First-principles data

r2SCAN+rVV10 gives cubic MgRuNiGa (space group F-43m, cubic) an E_f of -0.26 eV/atom.
DFT (LDA) predicts that the tetragonal Hf2TiGe2(101) surface (space group P4/mbm, tetragonal) (9.8 Å film) has a DOS within ~0.2 eV of E_F of 1.004 states/eV per atom.
DFT (r2SCAN) gives the orthorhombic Co2N(100) surface (space group Pnnm, orthorhombic) (8.4 Å film) an E_vac − E_F of 4.52 eV.
vdW-DF-cx gives Ti2Rh (space group I4/mmm) (remark: doubtful: it includes the strain energy of another functional's geometry) an E_f of -0.65 eV/atom.
r2SCAN+rVV10 gives cubic MgScNiCu (space group F-43m, cubic) a DOS within ~0.4 eV of E_F of 0.622 states/eV per atom.
DFT (r2SCAN) gives the hexagonal Sc3CuZn3Si2(10-10) surface (space group P-62m, hexagonal) (5.5 Å film) an E_vac − E_F of 3.54 eV.
DFT (r2SCAN) predicts that the point defect O_N (4-fold site) in monoclinic Li4Ca3Si2N6 (space group C2/m, monoclinic) (1 in 12) has a ΔE_sub of -0.64 eV.
DFT (LDA) predicts that the rhombohedral Cs2Rb2HgBi2(11-20) surface (space group R-3m, rhombohedral) (15.9 Å film) has an ionization potential of 2.91 eV.
N12 gives tetragonal Mn2Ni2PdCu (space group I4/mmm, tetragonal) a net magnetization of 1.45 μB per atom.
rev-vdW-DF2 predicts that a two-dimensional crystal of 3R-InSe (2 layers) has an ionization potential of 5.83 eV.
DFT (r2SCAN) predicts that the rhombohedral GaBiTe2(10-10) surface (space group R-3m, rhombohedral) (6.3 Å film) has a mean NN distance of 2.890 Å, a film thickness (nucleus to nucleus) of 5.886 Å and a minimum interatomic distance of 2.685 Å.
DFT-PBEsol predicts that the neutral point defect V_Ni (site 2 of 3) in orthorhombic PtNi5Al6 (space group Cmmm, orthorhombic) (36-atom cell) has a DOS within ~0.4 eV of E_F of 0.417 states/eV per atom.
DFT-PBEsol gives tetragonal Cs2AlH4F (space group P4/mmm, tetragonal) a compression modulus of 22 GPa.
PET-MAD-S 1.6 (machine-learned potential) gives rhombohedral CuAg3Al3 (space group R3, rhombohedral) a θ_D from the mean sound velocity of 260.1 K.
DFT-PBEsol predicts that the tetragonal VNiGa(110) surface (space group I4mm, tetragonal) (11.3 Å film) has a γ_surf of 2.05 J/m2.
SevenNet-l3i5 (machine-learned potential) gives cubic K2NaIrH6 (space group Fm-3m, cubic) a softest optical mode frequency at q = 0 (negative if unstable) of 120.7 cm^-1.